Computed values

When YSc6Zr3 (space group P21/m) is calculated with r2SCAN, the highest spin moment in any atom-centred sphere is 0.38 μ_B.
When LaTiAs2 (space group R-3m) is calculated with r2SCAN, the partial DOS of La 5d states at EF per eV and La atom is 0.29, the partial DOS of La 4f states at EF per eV and La atom is 0.093, the partial DOS of Ti 3d states at EF per eV and Ti atom is 1.17, the partial DOS of As 4s states at EF per eV and As atom is 0.004 and the partial DOS of As 4p states at EF per eV and As atom is 0.10.
When ZnSb2 (space group P21/c) is calculated with r2SCAN+rVV10, the shortest Zn–Sb distance is 2.59 angstrom.
When NiPtCuIn (space group F-43m) is calculated with r2SCAN, the average Bader charge of Ni is 0.02 e, the average Bader charge of Pt is -0.85 e, the average Bader charge of Cu is 0.14 e and the average Bader charge of In is 0.69 e.
We ran r2SCAN+U on LuCrO4 (space group I4122) and found that its shear elastic modulus is 55.3 GPa, its E is 148 GPa, its transverse contraction ratio is 0.33, its ρ is 6.39 g/cc, its bulk modulus −V(∂P/∂V) is 147 GPa and its universal anisotropy index (5G_V/GR + KV/KR − 6) is 1.5.
We ran r2SCAN on SrIrAlSi2 (space group I-4m2) and found that its Ir 5d orbital occupancy per atom is 8.2, its band center ε_5d − EF of occupied Ir states is -2.96 eV, its Al 3p orbital occupancy per atom is 2.2, its band center ε_3p − EF of occupied Al states is -4.56 eV, its Si 3p orbital occupancy per atom is 3.1 and its band center ε_3p − EF of occupied Si states is -3.54 eV.
When Li4Bi2O5 (space group P-1) is calculated with r2SCAN, the Bi 6s orbital occupancy per atom is 1.5, the mean energy of the filled bismuth 6s states measured from the valence band edge is -8.37 eV, the Bi 6p orbital occupancy per atom is 1.6, the mean energy of the filled bismuth 6p states measured from the valence band edge is -3.24 eV, the O 2p orbital occupancy per atom is 5.2 and the mean energy of the filled oxygen 2p states measured from the valence band edge is -2.06 eV.
When Y6As3TeSe2 (space group C2/m) is calculated with r2SCAN+rVV10, the wavelength at the reflectance minimum is 700 nm and the reflectance at the dip is 8 %.
We ran r2SCAN+rVV10 on GeVTe6 (space group C2/m) and found that its incompressibility is 25 GPa.
When Nb2B (space group I4/mcm) is calculated with r2SCAN, the average Bader charge of Nb is 0.71 e and the average Bader charge of B is -1.42 e.
We ran r2SCAN on MgIn2Sn (space group P4/mmm) and found that its atomic volume is 24.7 Å³/atom.
We ran r2SCAN on Y2Pd9In (space group P4/mmm) and found that its plasma frequency ωp is 3.38 eV, its √⟨v_F²⟩ is 3.86 ×10⁵ m/s, its ρ0 × λ is 20.8 ×10⁻¹⁶ Ω m², its smallest intraband plasma frequency is 2.33 eV, its ωp,max is 3.79 eV and its ρλ along the most favorable axis is 17.4 ×10⁻¹⁶ Ω m².
When Zr3Fe2Pd (space group P4/mmm) is calculated with r2SCAN, the avg. Bader vol. (Zr) is 14.8 Å³, the avg. Bader vol. (Fe) is 18.5 Å³ and the avg. Bader vol. (Pd) is 22.2 Å³.
When PuNb2O8 (space group C2/m) is calculated with r2SCAN, the energy above the ground-state hull is 23 meV/atom, the energy of cohesion is 6.32 eV atom⁻¹, the ρ is 6.73 g/cc and the heat of formation with spin-orbit effects included is -2.823 eV atom⁻¹.
When Ti2VCl6 (space group C2/m) is calculated with r2SCAN+U+rVV10 shifted to the HSE06 gap, the long-wavelength index of refraction is 1.90, the clamped-ion dielectric permittivity ε(∞) is 3.63, the real refractive index (589 nm) is 1.97, the long-wavelength birefringence is 0.132, the Δn at 589 nm is 0.204 and the Abbe coefficient is 11.
When V5Cr4Mn (space group P4/mmm) is calculated with r2SCAN, the interband imaginary permittivity ε″ at 0.5 eV is 37, the interband imaginary permittivity ε″ at 0.75 eV is 20, the interband imaginary permittivity ε″ at 1 eV is 19, the interband imaginary permittivity ε″ at 1.25 eV is 12, the interband imaginary permittivity ε″ at 1.5 eV is 13 and the interband imaginary permittivity ε″ at 2 eV is 23.